Formula; Symmetry; System; Method; Workfunction [eV]
Ru2Si; C2/m; (001) face, Ru termination above Ru and Si; r2SCAN; 4.59